Simulation summary

Crystal	Symmetry	Theory	rms thermal displacement of Co atoms parallel to c at 298 K [Å]	rms thermal displacement of Co atoms normal to the c axis at 298 K [Å]	rms thermal displacement of Cr atoms parallel to c at 298 K [Å]	rms thermal displacement of Cr atoms normal to the c axis at 298 K [Å]	rms thermal displacement of W atoms parallel to c at 298 K [Å]	rms thermal displacement of W atoms normal to the c axis at 298 K [Å]
tetragonal WCrCoO₆	No. 102	r2SCAN+U	0.047	0.051	0.049	0.055	0.046	0.051